DFT results

Formula & Space group & Method & Remark & Result \\
\hline
Ag3SeO3F3 & R3 & DFT-r2SCAN & - & compression modulus 66 GPa \\
A-site-ordered perovskite TbCu3Fe4O12 & - & DFT-HSE06 & 4f levels left out & theoretical direct gap E_g^dir 2.07 eV \\
Ca2MgPd5Ga2 & P4/mbm & DFT-r2SCAN & - & number of electrons in occupied 4d states per Pd atom 9.5; centroid of the occupied Pd 4d PDOS (E_F = 0) -3.25 eV; number of electrons in occupied 4s states per Ga atom 1.3; centroid of the occupied Ga 4s PDOS (E_F = 0) -6.97 eV; number of electrons in occupied 4p states per Ga atom 2.4; centroid of the occupied Ga 4p PDOS (E_F = 0) -3.27 eV \\
CsNa2As & Pmmn & r2SCAN+rVV10 shifted to the HSE06 gap & - & refractive index along the a axis at 589 nm 2.91; index of refraction along b at a wavelength of 589 nm 2.85; refractive index n in the crystallographic c direction at λ = 589 nm 3.31 \\
ThNiIn & P-62m & DFT-r2SCAN & - & Re ε_r at 633 nm wavelength -0.07; ε_2 at 633 nm 29 \\
Sr2V3O8(OH) & P2_1/m & r2SCAN+U & - & electron effective mass along b 7.4 m0; effective mass of electrons along the crystallographic c axis 20 m0 \\
Ag3RuF6 & P21/c & DFT-r2SCAN & - & Curie transition temperature 0.81 K; magnetic ordering temperature in the mean-field approximation 1.1 K; Curie-Weiss temperature θ_CW 1.1 K; spin-wave bandwidth 1.0 meV; spin wave stiffness D 2.7 meV Å²; A_ex 0.01 pJ/m \\
Mn2Hg5 & P4/mbm & DFT-r2SCAN & - & Bader volume averaged over Mn sites 13.7 Å3; Bader volume averaged over Hg sites 23.8 Å3 \\
Au4Ga2Sn5 & C2/m & DFT-r2SCAN & - & shear elastic modulus 12.0 GPa; modulus of elasticity in tension 34.1 GPa; transverse contraction ratio 0.42; ρ_calc 10.2 g cm⁻³; bulk modulus under hydrostatic loading 64.7 GPa; universal anisotropic index 7.1 \\
Sr2IrAgC & P4/mmm & DFT-r2SCAN & - & wavelength of the dip in R(λ) 390 nm; reflectivity at the dip 37 % \\
Nb2VIr & Ama2 & DFT-r2SCAN & - & atomic volume 15.9 Å³/atom \\
Ca4ZnFe3Si8O24 & P2 & r2SCAN+U & - & number of electrons in occupied 3d states per Zn atom 10; occupied Zn 3d band centre relative to the VBM -5.75 eV; number of electrons in occupied 3d states per Fe atom 6.2; occupied Fe 3d band centre relative to the VBM -3.39 eV; number of electrons in occupied 3p states per Si atom 0.9; occupied Si 3p band centre relative to the VBM -6.84 eV \\